Calculated properties

When the (110) facet of GaRu₄Ti₅ [P4/mmm, No. 123] (4.3 Å thick film) is calculated with DFT (LDA), the N(E) within ~0.2 eV of E_F is 0.902 states/eV per atom.
We ran DFT-HSE06 on the (001) facet of ordered PtGe₀.₅Sn₀.₅ [Pmmn, No. 59] (13.7 Å thick film) and found that its N(E) within ~0.2 eV of E_F is 0.302 states/eV per atom.
When the (110) surface of CaLaPdAu [F-43m] (10.2 Å film) is calculated with DFT-PBEsol, the N(E) within ~0.2 eV of E_F is 0.809 states/eV per atom.
We ran DFT-HSE06 on the (10-11) surface of ThCd2 [P6/mmm] (8.0 Å film) and found that its N(E) within ~0.2 eV of E_F is 0.640 states/eV per atom.
We ran MS-B86bl on the (100) facet of ZnNiRh₄ [C2/m, No. 12] (13.0 Å thick film) and found that its N(E) within ~0.2 eV of E_F is 1.431 states/eV per atom.
When GaZnSc₂ [Fm3̄m, No. 225] is calculated with N12, the N(E) within ~0.2 eV of E_F is 0.685 states/eV per atom and the Fermi velocity averaged over the Fermi surface is 2.952 10⁵ m/s.
When the (101) surface of Zr5AlPb2 [I4/mcm] (9.9 Å film) is calculated with DFT-PBEsol, the N(E) within ~0.2 eV of E_F is 1.106 states/eV per atom.
When the (101) facet of CuAuPt₄ [P4/mmm, No. 123] (10.7 Å thick film) is calculated with r2SCAN+SOC, the N(E) within ~0.2 eV of E_F is 0.958 states/eV per atom.
When the (0001) facet of Ga₄Ir₂Sc [R3̄m, No. 166] (20.7 Å thick film) is calculated with DFT-PBEsol, the N(E) within ~0.2 eV of E_F is 0.497 states/eV per atom.
When a (001)-oriented film of RuNb₂ (thickness of about 10 Å, with substitution of the outermost Nb by Al) is calculated with HISS, the N(E) within ~0.2 eV of E_F is 0.339 states/eV per atom.
We ran r2SCAN+SOC on the (110) surface of VPd2Au2 [I4/mmm] (7.8 Å film) and found that its N(E) within ~0.2 eV of E_F is 0.664 states/eV per atom.
When the (110) facet of Al₅Ni₂Co₂Rh [P4/mmm, No. 123] (8.1 Å thick film) is calculated with DFT-PBEsol, the N(E) within ~0.2 eV of E_F is 0.557 states/eV per atom, the spin polarisation of the electronic states near the Fermi level is -4.96 % and the largest atomic spin magnetic moment is 0.409 Bohr magnetons.
We ran DFT-r2SCAN on the (110) facet of Al₄CuCo₃ [P4/mmm, No. 123] (4.0 Å thick film) and found that its N(E) within ~0.2 eV of E_F is 0.891 states/eV per atom.
When the (110) facet of PtRh₄Ti₅ [P4/mmm, No. 123] (6.1 Å thick film) is calculated with DFT-HSE06, the N(E) within ~0.2 eV of E_F is 0.467 states/eV per atom.
When the (100) surface of CoPt2Cu [I4/mmm] (3.8 Å film) is calculated with DFT-PBEsol, the N(E) within ~0.2 eV of E_F is 1.131 states/eV per atom, the spin polarisation of the electronic states near the Fermi level is -61.81 % and the largest atomic spin magnetic moment is 1.954 Bohr magnetons.
We ran HSE12 on Sc2HfB6 [P6/mmm] and found that its N(E) within ~0.2 eV of E_F is 0.187 states/eV per atom.
When a (001) film of TiPdP (about 11 Å thick (on the ordered crystal's own axes), with Zr for the outermost Ti) is calculated with WC, the N(E) within ~0.2 eV of E_F is 0.738 states/eV per atom.
We ran DFT-PBEsol on the (112̄0) facet of Al₃Cu₃Ni [R3m, No. 160] (4.0 Å thick film) and found that its N(E) within ~0.2 eV of E_F is 0.627 states/eV per atom.
We ran DFT-PBEsol on the (100) facet of RuHf₂Ge₂ [P4/mbm, No. 127] (9.6 Å thick film) and found that its N(E) within ~0.2 eV of E_F is 0.681 states/eV per atom.
When the (110) facet of NiHf₄Ge₄ [C2/m, No. 12] (6.9 Å thick film) is calculated with DFT-HSE06, the N(E) within ~0.2 eV of E_F is 0.529 states/eV per atom.
We ran DFT (LDA) on Ru₂MoZr₃Si₃ [Amm2, No. 38] and found that its N(E) within ~0.2 eV of E_F is 0.358 states/eV per atom.
When the (100) surface of TiAgAl2 [I-4m2] (3.9 Å film) is calculated with WC, the N(E) within ~0.2 eV of E_F is 1.409 states/eV per atom.
When the (001) facet of monoclinic Bi₂Rh (6.2 Å thick film) is calculated with DFT-r2SCAN, the N(E) within ~0.2 eV of E_F is 0.392 states/eV per atom.
When the (001) facet of Sn₆InRh₄ [I4̄2m, No. 121] (4.8 Å thick film) is calculated with DFT-PBEsol, the N(E) within ~0.2 eV of E_F is 0.518 states/eV per atom.
We ran vdW-DF3-opt1 on the (110) facet of Heusler InPd₂Sc (9.2 Å thick film) and found that its N(E) within ~0.2 eV of E_F is 0.502 states/eV per atom.
When the (010) facet of Al₅Cu₂CoRh₂ [Amm2, No. 38] (8.3 Å thick film) is calculated with DFT-HSE06, the N(E) within ~0.2 eV of E_F is 0.275 states/eV per atom, the spin polarisation of the electronic states near the Fermi level is 17.13 % and the largest atomic spin magnetic moment is 1.602 Bohr magnetons.
When a (101̄0)-oriented film of La₂Mg₆Ge₃ (thickness ≈ 7 Å, indices referred to the ordered cell, Pb substituted for the outermost Ge) is calculated with v2-sregTM, the N(E) within ~0.2 eV of E_F is 0.587 states/eV per atom.
We ran HISS on the (001) facet of AlAg [Fd3̄m, No. 227] (6.0 Å thick film) (remark: doubtful) and found that its N(E) within ~0.2 eV of E_F is 0.277 states/eV per atom.
When the (100) facet of NbScSi [P4/nmm, No. 129] (9.6 Å thick film) is calculated with optB86b-vdW, the N(E) within ~0.2 eV of E_F is 1.147 states/eV per atom.
We ran DFT-r2SCAN on the (010) facet of ordered Zr₀.₅Ti₀.₅Si₂ [P1̄, No. 2] (5.0 Å thick film) and found that its N(E) within ~0.2 eV of E_F is 0.404 states/eV per atom.
We ran SCAN+rVV10 on the (110) facet of BiAuPd₂ [Fm3̄m, No. 225] (4.6 Å thick film) (remark: doubtful) and found that its N(E) within ~0.2 eV of E_F is 0.679 states/eV per atom.
We ran DFT-PBEsol on the (101̄0) facet of Ni₃Mg [P6₃/mmc, No. 194] (8.9 Å thick film) and found that its N(E) within ~0.2 eV of E_F is 1.070 states/eV per atom, its spin polarisation of the electronic states near the Fermi level is -49.69 % and its largest atomic spin magnetic moment is 0.478 Bohr magnetons.